First-principles data

Within PBE+D3(BJ), Mo₄S₃Te₅ in Pm (+3% biaxial strain in the (001) plane) is found to have a lattice constant a of 5.943 Å, a lattice constant b of 3.454 Å, a lattice constant c of 13.34 Å, a density of 6.785 g/cm³, a mean distance to the nearest neighbour of 2.548 Å and a shortest distance from Mo to its first shell of neighbours of 2.402 Å.

Within DFT (PBE), HfZr3O8 in P1 (+1.5% uniaxial strain along [001]) is found to have a volume of 12.0 Å³ per atom.

Within r²SCAN+D3(BJ), Na5PF2 in P4/mmm (at 9 GPa) is found to have a volume of 15.2 Å³ per atom.

Within DFT (PBE), Hf₃Si₃N₈ in C2 (remark: doubtful: it includes the strain energy of another functional's geometry) is found to have a formation energy of -1.18 eV per atom.

Within SCAN, PdNi in P6̄m2 (+0.75% biaxial strain in the (10-10) plane) is found to have a magnetic moment of 0.60 μB per atom.

Rh3FeO6 in Cmmm was studied in DFT (r2SCAN), where its computed gap between filled and empty bands at the mesh's k-points, which can be wider than the band gap (0 if under 0.1 eV) equals 0.00 eV.

klockmannite cupric selenide (started as P63/mmc) was studied in MACE-MPA-0 (machine-learned potential), where its formation energy equals -0.13 eV per atom. Measurements on it find a formation enthalpy of -39.5 kJ/mol (α, 298.15 K, direct synthesis calorimetry).

W₅S₆Se₄ in Cm (-1.6% biaxial strain in the (001) plane) was studied in PBE+D3(BJ) (remark: doubtful), where its electron effective mass equals 0.50 electron masses.

Fe₃Cu₄In in Pmmm was studied in MACE-MPA-0 (machine-learned potential), where its volume equals 13.2 Å³ per atom.

Sc₅Mn₄Si₆ in Immm was studied in DFT (PBE), where its largest spin moment on one atom equals 2.320 μB.

Fe₄CoPt₂Ni in Cm (-0.75% biaxial strain in the (001) plane) was studied in DFT (PBEsol), where its density of states within about 0.2 eV of the Fermi level equals 0.852 states/eV per atom, its spin polarisation near the Fermi level equals -37.51 %, its largest spin moment on one atom equals 2.762 μB, its energy relative to the unstrained cell equals 1.126 meV/atom and its mean in-plane stress, positive in tension equals -2.085 GPa.

Within MACE-MPA-0+D3(BJ) (machine-learned potential), MoWSe₄ in P3̄m1 (+2.4% uniaxial strain along [11-20], other dimensions held) is found to have an energy relative to the unstrained cell of 6.366 meV/atom and a uniaxial stress, positive in tension of 3.963 GPa.

Within PBE0@PBE, MgGe₂ZrO₅ in P3m1 is found to have a computed smallest direct gap of 3.330 eV.

Within SevenNet-0 (machine-learned potential), Ba₃TaSn₂O₉ in P4/mmm (remark: without LO-TO splitting) is found to have a highest zone-center phonon of 532 cm⁻¹.

GaAlNP in Pmm2 (-1% uniaxial strain along [100]) was studied in MACE-MPA-0 (machine-learned potential), where its energy relative to the unstrained cell equals 0.535 meV/atom and its uniaxial stress, positive in tension equals -1.113 GPa.

Within DFT (PBEsol), GeSi₅ in I4̄m2 (-1% biaxial strain in the (110) plane) is found to have a volume of 20.3 Å³ per atom.